Calculated properties

CoRhCaP2 in I-4m2, No. 119 / r2SCAN / DOS near E_F (about ±0.2 eV): 0.449 states/eV per atom / spin polarization near E_F: 24.93 % / maximum site-projected spin moment: 1.092 Bohr magnetons
Cu5Ni2Al in C2/m, No. 12, at 10 GPa / r2SCAN / longest Al bond length in the first coordination shell: 2.521 angstrom / change in cell volume: -5.036 %
LaCoH6 in R-3m / r2SCAN / electron effective mass m*: 0.74 m_0
Sc2BC2 in I4/mmm, +1.5% biaxial strain in the (001) plane / WC / theoretical band gap E_g: 0.00 eV
C7H7NO2Se4 in P21/c, No. 14 / r2SCAN+D3(BJ) / Se-site bond length averaged over the 2 nearest neighbours: 1.892 angstrom
VMn2Si in P4/mmm, -1.5% biaxial strain in the (001) plane / vdW-DF2 / net spin moment: 0.22 μ_B/atom
Ag2LiSbSe4 in I-4, No. 82 / PET-MAD-S 1.6 (machine-learned potential) / bulk elastic modulus: 37 GPa
PtAlCu10 in P-62m, No. 189 / MACE-MPA-0 (machine-learned potential) (remark: without LO-TO splitting) / highest optical phonon frequency at Γ: 275 cm⁻¹
GaPd6Ba2As in R-3m, No. 166, -1.5% uniaxial strain along [0001] / LDA (remark: doubtful: the average over energy may be far from the value at the Fermi level itself, and can even change the other way) / DOS near E_F (about ±0.2 eV): 0.317 states/eV per atom
Ni2Pd6Fe in Fmmm, No. 69, +1.2% biaxial strain in the (001) plane / r2SCAN / theoretical band gap E_g: 0.00 eV
CoRuGe2Si2 in R-3m, No. 166 / PBEsol / DOS near E_F (about ±0.2 eV): 0.369 states/eV per atom
antiperovskite Li3SeH, -0.5% biaxial strain in the (111) plane / PET-OMat-S+D3(BJ) (machine-learned potential) / average volume per atom: 11.1 Å3/atom
BiScS3 in P-1, No. 2, P-1 order with 75% unlike pairs / SOGGA11-X (remark: doubtful: it includes the strain energy of another functional's geometry) / energy per atom referenced to the P21/m atomic arrangement: 70.65 meV/atom
Hg2Sr3P4 in C2/m, No. 12 / PBEsol / bulk elastic modulus: 55 GPa
VLiCs2I6 in P-3m1, No. 164, +1% uniaxial strain along [0001] / vdW-DF2 / net spin moment: 0.20 μ_B/atom
inverse perovskite AlTi3N, +1.5% biaxial strain in the (111) plane / SCAN+rVV10 / strain energy: 5.302 meV/atom / average in-plane stress (σ_xx + σ_yy)/2 (tensile > 0): 3.543 GPa
alpha-V2Mg2O7 / PBEsol / lowest zone-center optical phonon frequency (negative if imaginary): 112.2 cm⁻¹
Ga2B2P3Sb in R3m, No. 160 / PET-MAD-S 1.6 (machine-learned potential) / lowest zone-center optical phonon frequency (negative if imaginary): 69.37 cm⁻¹
ZnCsP in P-6m2, No. 187 / HSE06 / a: 4.129 angstrom / c-axis lattice parameter: 5.824 angstrom / crystallographic density D_x: 4.428 g cm⁻³ / mean nearest-neighbour (NN) spacing: 2.844 angstrom / distance from cesium to the closest atom in its first coordination shell: 3.763 angstrom / longest Cs bond length in the first coordination shell: 4.129 angstrom
Cr2Te2BrI in Pmm2, spins ferromagnetic / r2SCAN+rVV10 / net spin moment: 1.02 μ_B/atom
CuAg4Mo3 in P2/m, No. 10 / PBEsol+DMFT / largest lasting magnetic moment of any d shell in the paramagnetic regime: 0.300 Bohr magnetons / largest equal-time local magnetic moment of any d shell: 1.858 Bohr magnetons / mass enhancement factor: 1.184
B2 CoFe in Pm-3m / r2SCAN / DOS near E_F (about ±0.2 eV): 0.342 states/eV per atom / average v_F: 6.663 10⁵ m/s / spin polarization near E_F: -25.04 % / maximum site-projected spin moment: 3.096 Bohr magnetons / atomic orbital magnetic moment (most magnetic element): 0.045 Bohr magnetons [experiment: ordered moment 3.05 μB (ordered CsCl type, for Fe, approximate)]
VGaO4 in Pnc2, No. 30 / PET-OMat-S (machine-learned potential) (remark: without LO-TO splitting) / highest optical phonon frequency at Γ: 814 cm⁻¹
Ru3Ir in Pm-3m, No. 221 / HSE12 / DOS near E_F (about ±0.2 eV): 0.548 states/eV per atom / average v_F: 9.983 10⁵ m/s